Mg2HfZrRh2Ga2 (P-4m2), P-4m2 order with 100% unlike pairs by DFT (PBEsol) -> computed electronic band gap 0.00 eV
Zr6RuIn2 (P-62m) by HSE06 hybrid DFT -> computed electronic band gap 0.00 eV
kesterite-type Cu2ZnGeTe4, +1.5% uniaxial strain along [001] by HSE12 -> computed electronic band gap 0.77 eV
La2Sn2O7 (Fd-3m), +2.25% shear strain between [001] and [110] by HSE06 hybrid DFT -> computed electronic band gap 4.48 eV; vs measured: unstrained La2Sn2O7 (pyrochlore, Fd-3m): band gap 4.5 eV
Fr3KBr4 (Cmmm), -1.5% uniaxial strain along [010] by HSE06 hybrid DFT -> computed electronic band gap 4.91 eV
NdHI2 (R3m), on the lattice of LaHI2 by HSE06+D3(BJ) -> computed electronic band gap 2.65 eV
Mg2Cd3Se3Te2 (R3m), -4.5% biaxial strain in the (10-10) plane by HSE06 hybrid DFT -> computed electronic band gap 1.03 eV
SrSnNb2O6 (R3m), at 4 GPa by DFT (PBEsol) -> computed electronic band gap 0.00 eV
AlBiS (Cmc21), -3% biaxial strain in the (001) plane by SOGGA -> computed electronic band gap 0.00 eV
Pb3ZrTi2O9 (P4/mmm) by r2SCAN meta-GGA -> computed electronic band gap 2.00 eV
GeSi4C2 (R3m), +0.5% biaxial strain in the (0001) plane by HSE06 hybrid DFT -> computed electronic band gap 0.00 eV
CoNi2Ag3Al6 (Pm) by HSE06 hybrid DFT -> computed electronic band gap 0.00 eV